Computed values

formula & system & theory & remark & E$_{c}$ (intrinsic, max. path slope, forward) [MV/cm] & E$_{c}$,int from the path's maximum slope, backward direction [MV/cm] \\
\hline
ZrO$_{2}$:In (Pca2₁, 6.25% cation-site substitution, 1.56% of O sites vacant for charge balance) & film orientation (111), biaxial strain -2%, one Zr$_{30}$In$_{2}$O$_{63}$ SQS, switching path: uniform, via tetragonal & r²SCAN+rVV10 & this method missed its lab check; real films switch at far lower fields & 7.6 & 7.0 \\
ZrO$_{2}$:Be (Pca2₁, 3.12% cation-site substitution, 1.56% of O sites vacant for charge balance) & biaxially strained (0%) (001) film, single Zr$_{31}$BeO$_{63}$ SQS, coherent polarization reversal, O-crossing path through Pbcm (cation planes traversed) & DFT-LDA & the same calculation in r2SCAN+rVV10 missed its lab check; real films switch at far lower fields & 22.9 & 13.3 \\
HfO$_{2}$:Tm (Pca2₁, 12.5% cation-site substitution, 3.12% of O sites vacant for charge balance) & 0 GPa, one Hf$_{28}$Tm$_{4}$O$_{62}$ quasirandom supercell, spatially uniform +P to −P switching, tetragonal pathway & r2SCAN meta-GGA & the same calculation in r2SCAN+rVV10 missed its lab check; real films switch at far lower fields & 10.3 & 3.6 \\
non-centrosymmetric orthorhombic HfO$_{2}$ (Pca2_1) with a cation-site Y fraction of 12.5%, a compensating O-site vacancy fraction of 3.12% and dopant clustering on adjacent sites & uniform P → −P switching, O through the cation planes via Pbcm, unstressed Hf$_{28}$Y$_{4}$O$_{62}$ cell & r²SCAN+rVV10 & this method missed its lab check; real films switch at far lower fields & 21.9 & 33.9 \\
ZrO$_{2}$ (Pca2₁) doped with Ce at 12.5% of the cation sublattice & biaxially strained (0%) (001) film, single Zr$_{28}$Ce$_{4}$O$_{64}$ SQS, coherent polarization reversal by exchange of the polar and nonpolar spacer layers & DFT-LDA & the same calculation in r2SCAN+rVV10 missed its lab check; real films switch at far lower fields & 5.8 & 5.1 \\
HfO$_{2}$ (Pca2₁) doped with Sn at 6.25% of the cation sublattice & film orientation (001), biaxial strain -2%, one Hf$_{30}$Sn$_{2}$O$_{64}$ SQS, switching path: uniform, via tetragonal & DFT (PBEsol) & the same calculation in r2SCAN+rVV10 missed its lab check; real films switch at far lower fields & 18.3 & 19.2 \\
Ca-doped wurtzite ZnO with Ca on 25% of cation sites & uniform switching path through layered-hexagonal, (0001) film, ε$_{biax}$ = -3%, one quasirandom Zn$_{36}$Ca$_{12}$O$_{48}$ cell & r2SCAN meta-GGA & the same calculation in r2SCAN+rVV10 missed its lab check; real films switch at far lower fields & 32.2 & 34.1 \\
orthorhombic (oIII, Pca2_1) ZrO$_{2}$ with 1.56% of its oxygen sites left vacant without charge compensation & (001) film, biaxial strain of -2%, Zr$_{32}$O$_{63}$ cell, uniform switching where the spacer layers take over the polar role and vice versa & r²SCAN+rVV10 & this method missed its lab check; real films switch at far lower fields & 11.0 & 9.4 \\
polar orthorhombic (Pca21) HfO2 with Pr on 6.25% of the cation sites and compensating vacancies on 1.56% of the O sites & stress-free, one quasi-random Hf30Pr2O63 cell, uniform polarization reversal with oxygen crossing the cation planes, through Pbcm & r²SCAN+rVV10 & this method missed its lab check; real films switch at far lower fields & 18.2 & 17.6 \\
polar Pca2₁ ZrO$_{2}$ with cation-site fractions of 3.12% Si and 3.12% Ti & zero stress, single Zr$_{30}$SiTiO$_{64}$ SQS, homogeneous polarization switching via Pbcm, O ions crossing the cation planes & r2SCAN meta-GGA & the same calculation in r2SCAN+rVV10 missed its lab check; the polar phase is strongly distorted; real films switch at far lower fields & 32.7 & 13.8 \\
polar o-phase of Hf$_{0.5}$Zr$_{0.5}$O$_{2}$ (Pca2_1) with Si substituting 3.12% of the cations and 3.12% of the O sites left vacant without charge compensation & 0 GPa, one Zr$_{16}$Hf$_{15}$SiO$_{62}$ quasirandom supercell, spatially uniform +P to −P switching, tetragonal pathway & r²SCAN+rVV10 & this method missed its lab check; real films switch at far lower fields & 8.5 & 4.9 \\
cerium-doped wurtzite Zn$_{0.67}$Mg$_{0.33}$O (4.17% of the cation sites) with 4.17% compensating cation vacancies & σ = 0, Zn$_{28}$Mg$_{16}$Ce$_{2}$O$_{48}$ SQS (one configuration), homogeneous P reversal, wurtzite → h-BN-like → inverted wurtzite & r²SCAN+rVV10 & this method missed its lab check; real films switch at far lower fields & 6.9 & 9.5 \\